Crystal; Space group; Functional; ρ [g/cm³]; Nearest-neighbor distance averaged over all atoms [Å]; Lattice parameter a [Å]; Cell length b [Å]; Unit-cell parameter c [Å]; Mean Pb-site bond distance (CN = 8) [Å]
PbCd2S3; Cmmm, no. 65; GGA-PBEsol; 6.034; 2.610; 5.138; 14.89; 3.801; 3.130